DFT results

a single Mg adatom at an A step (with a square microfacet) of Ti(0001) was studied in transition-state theory on PBEsol (remark: the same calculation in r2SCAN+rVV10 missed its lab check on barriers), where its rate constant k(25 °C) per path for hops along the step's lower edge equals 6.5e+09 s⁻¹, its rate constant k(100 °C) per path for hops along the step's lower edge equals 2.2e+10 s⁻¹ and its rate constant k(250 °C) per path for hops along the step's lower edge equals 9.1e+10 s⁻¹.
Within transition-state theory on RPBE with PBEsol's prefactor, a single adatom of Mn at a step of type A (square microfacet) on Rh(111) (remark: the same calculation in r2SCAN+rVV10 missed its lab check on barriers) is found to have a rate constant k(25 °C) per path for hops along the step's lower edge of 640000 s⁻¹, a rate constant k(100 °C) per path for hops along the step's lower edge of 1.5e+07 s⁻¹, a rate constant k(250 °C) per path for hops along the step's lower edge of 5.6e+08 s⁻¹ and a rate constant k(400 °C) per path for hops along the step's lower edge of 4.1e+09 s⁻¹.
a single Mn adatom at an A step (with a square microfacet) of Al(111) was studied in transition-state theory on RPBE with r2SCAN+rVV10's prefactor (remark: the same calculation in r2SCAN+rVV10 missed its lab check on barriers; the adatom is metastable, as it's lower once it enters or rearranges the surface), where its rate constant k(25 °C) per path for hops along the step's lower edge equals 300000 s⁻¹, its rate constant k(100 °C) per path for hops along the step's lower edge equals 8.1e+06 s⁻¹, its rate constant k(250 °C) per path for hops along the step's lower edge equals 3.4e+08 s⁻¹ and its rate constant k(400 °C) per path for hops along the step's lower edge equals 2.7e+09 s⁻¹.
Within transition-state theory on r2SCAN+rVV10, isolated Pt(ads) at step B (triangular microfacet) of Ag(111) (remark: this method missed its lab check on barriers; the adatom is metastable, as it's lower once it enters or rearranges the surface) is found to have a rate constant k(25 °C) per path for hops along the step's lower edge of 1200 s⁻¹, a rate constant k(100 °C) per path for hops along the step's lower edge of 84000 s⁻¹, a rate constant k(250 °C) per path for hops along the step's lower edge of 1e+07 s⁻¹ and a rate constant k(400 °C) per path for hops along the step's lower edge of 1.5e+08 s⁻¹.
a single Mo adatom at an A step (with a square microfacet) of Os(0001) was studied in transition-state theory on RPBE with r2SCAN+rVV10's prefactor (remark: the same calculation in r2SCAN+rVV10 missed its lab check on barriers), where its rate constant k(25 °C) per path for hops along the step's lower edge equals 3.3e-11 s⁻¹, its rate constant k(100 °C) per path for hops along the step's lower edge equals 1.5e-06 s⁻¹, its rate constant k(250 °C) per path for hops along the step's lower edge equals 0.32 s⁻¹ and its rate constant k(400 °C) per path for hops along the step's lower edge equals 290 s⁻¹.
Within transition-state theory on RPBE with r2SCAN+rVV10's prefactor, a single Ag adatom at a densely packed step edge of Au(100) (remark: the same calculation in r2SCAN+rVV10 missed its lab check on barriers) is found to have a rate constant k(25 °C) per path for hops along the step's lower edge of 9.9e+07 s⁻¹, a rate constant k(100 °C) per path for hops along the step's lower edge of 7.9e+08 s⁻¹, a rate constant k(250 °C) per path for hops along the step's lower edge of 8.3e+09 s⁻¹ and a rate constant k(400 °C) per path for hops along the step's lower edge of 3.1e+10 s⁻¹.
Within transition-state theory on PBEsol with r2SCAN+rVV10's prefactor, a single Mn adatom at a densely packed step edge of Ir(100) (remark: the same calculation in r2SCAN+rVV10 missed its lab check on barriers) is found to have a rate constant k(25 °C) per path for hops along the step's lower edge of 49 s⁻¹, a rate constant k(100 °C) per path for hops along the step's lower edge of 7800 s⁻¹, a rate constant k(250 °C) per path for hops along the step's lower edge of 2.5e+06 s⁻¹ and a rate constant k(400 °C) per path for hops along the step's lower edge of 6.3e+07 s⁻¹.